PrNb3O9 (Pna21)
functional: DFT-HSE06
remark: 4f levels left out
calculated band gap: 3.66 eV

YBiAl₂O₆ (Pmc2₁)
functional: DFT-HSE06
calculated band gap: 4.54 eV

BiRhTi4Sn14O40 (P-1)
functional: r2SCANh
calculated band gap: 1.87 eV

RhSn₁₂Ge₂TaO₃₂ (Fmmm)
functional: DFT-HSE06
calculated band gap: 2.10 eV

TaMoO4 (P2/c)
functional: DFT-HSE06
calculated band gap: 2.49 eV

Zn(N₃)₂ (P2₁/c)
functional: r2SCAN+rVV10
calculated band gap: 3.85 eV

Cu₄NiGa₃Te₈ (P2)
functional: DFT-r2SCAN
calculated band gap: 0.00 eV

Mg₂SnSe₄ (P4₁22)
functional: DFT-HSE06
calculated band gap: 1.62 eV

Ba2TiGeO6 (Fm-3m)
functional: DFT-HSE06
calculated band gap: 4.19 eV

Cs₂MgS₃ (Cc)
functional: DFT-HSE06
calculated band gap: 3.35 eV

YMoS₃ (R-3)
functional: DFT-r2SCAN
calculated band gap: 1.50 eV

PtGeSe (P2₁3)
functional: DFT-r2SCAN
calculated band gap: 0.81 eV

HgBeS₂ (I-42d)
functional: r2SCAN+rVV10
calculated band gap: 1.89 eV

Cs₂O (Fd-3m)
functional: DFT-HSE06
calculated band gap: 2.21 eV
measured: Cs2O (R-3m): band gap = 2.0 eV (approximate)

CuVO3 (R3c)
functional: r2SCANh
calculated band gap: 1.33 eV

Ac₂Mo₃S₁₂ (C2/c)
functional: DFT-HSE06
calculated band gap: 1.53 eV

Sr₃B₂N₄ (Pm-3m)
functional: DFT-HSE06
calculated band gap: 3.04 eV

Cs₂Te (Pnma)
functional: DD-r2SCANH with spin-orbit coupling
calculated band gap: 3.42 eV
measured: band gap = 3.2 eV (p-type)

AlGeSe (P-3m1)
functional: DFT-HSE06
calculated band gap: 1.13 eV

Sr₂MnCu₂N (Cmmm)
functional: DFT-r2SCAN
calculated band gap: 0.00 eV

WReGa (P4/nmm)
functional: vdW-DF-cx
calculated band gap: 0.00 eV

MgIn₃SiAs₄P (C222)
functional: DFT-r2SCAN
calculated band gap: 0.75 eV

Ta₂FeRu₃Al₂ (P-4m2)
functional: DFT-HSE06
calculated band gap: 0.77 eV

Be₄PoTe₃ (P-43m)
functional: DFT-HSE06
calculated band gap: 2.20 eV

GeAs4Se8 (F-43m)
functional: DFT-HSE06
calculated band gap: 0.89 eV

Mg3Zn12AlOF31 (Cm)
functional: DFT-HSE06
calculated band gap: 4.88 eV

Cu2MgTe2 (R-3m)
functional: optB86b-vdW
calculated band gap: 0.60 eV

Ag₂Hg₄Cd₂In₂TeS₉ (C2)
functional: r2SCAN+rVV10
calculated band gap: 0.42 eV

Ca₆Y₂O₉ (P-31m)
functional: DFT-r2SCAN
calculated band gap: 4.45 eV

Zn2BeS3 (Cc)
functional: DFT-HSE06
calculated band gap: 4.33 eV

La₂SnF₈ (R-3m)
functional: DFT-HSE06
calculated band gap: 4.90 eV

Sc4In2O9 (P-3c1)
functional: DFT-HSE06
calculated band gap: 5.43 eV